Calculations on an In atom occupying a Sn lattice site (InSn) (12-fold site) in Sn$_3$Y$_2$Sb (space group I4$_1$/amd) (1 in 12) with DFT (LDA) (remark: doubtful: it includes the strain energy of another functional's geometry) yield a substitution energy of 0.36 eV.